We ran r²SCAN on Zr<sub>4</sub>BN<sub>2</sub> in C2/m, #12 and found that its shear modulus is 113 GPa and its Young's modulus is 278 GPa.